First-principles data

MgFeIr2(001) surface [P4/mmm, No. 123]
functional: r²SCAN
ΔE_O* (r2SCAN): -1.36 eV
ΔE_N* (r2SCAN): -0.24 eV
nitrogen adsorption energy minus oxygen adsorption energy with the r2SCAN meta-GGA functional: 1.12 eV

Co6GeSi(0001) surface [P-3m1, No. 164], slab: large
functional: r²SCAN
ΔE_O* (r2SCAN): -0.07 eV

L21 Co2FeSn(110) surface
functional: r²SCAN
ΔE_O* (r2SCAN): -0.45 eV

Ti3NiSi3 [C2/m, No. 12]
functional: r²SCAN
ΔE_O* (r2SCAN): -1.77 eV

Co5NiGeSi(001) surface [Pmmn, No. 59], slab: large
functional: r²SCAN
ΔE_O* (r2SCAN): 0.13 eV

MnCoPtSn [Pmmn], (122) surface
functional: r²SCAN
ΔE_O* (r2SCAN): -0.64 eV

Ru4Cu [P-3m1], (0001) surface, slab: large
functional: r²SCAN
ΔE_O* (r2SCAN): 0.34 eV

Cu4Zn2InO8(101) surface [I4/mmm, No. 139], slab: large
functional: r²SCAN
ΔE_O* (r2SCAN): 2.07 eV
r²SCAN adsorption energy of OOH: 3.17 eV
r²SCAN adsorption energy difference ΔE_O − ΔE_OOH: -1.09 eV

Co2Ni8Pt5(001) surface [C2/m, No. 12], slab: large
functional: r²SCAN
ΔE_O* (r2SCAN): 1.39 eV

NiPt [P-3m1], (0001) surface, slab: large
functional: r²SCAN
ΔE_O* (r2SCAN): 1.63 eV

WTe2 [Pmn21], (001) surface, slab: large
functional: r²SCAN
ΔE_O* (r2SCAN): 2.22 eV
r²SCAN adsorption energy of OOH: 4.51 eV
r²SCAN adsorption energy difference ΔE_O − ΔE_OOH: -2.30 eV

LaPtGa6(112) surface [P4/mmm, No. 123]
functional: r²SCAN
ΔE_O* (r2SCAN): -0.97 eV

Na3Li2Cu5O6F2(001) surface [P21/m, No. 11], slab: large
functional: r²SCAN
ΔE_O* (r2SCAN): 4.13 eV
r²SCAN adsorption energy of OOH: 4.57 eV
r²SCAN adsorption energy difference ΔE_O − ΔE_OOH: -0.45 eV

NiAlO2(10-1) surface [C2/m, No. 12]
functional: r²SCAN
ΔE_O* (r2SCAN): 1.55 eV

CsTa3Si6N12(0001) surface [P-62m, No. 189], slab: large
functional: r²SCAN
ΔE_O* (r2SCAN): 1.76 eV

Mn5RhIr4Pd(001) surface [P4/nmm, No. 129]
functional: r²SCAN
ΔE_O* (r2SCAN): 1.37 eV
ΔE_N* (r2SCAN): 0.61 eV
nitrogen adsorption energy minus oxygen adsorption energy with the r2SCAN meta-GGA functional: -0.75 eV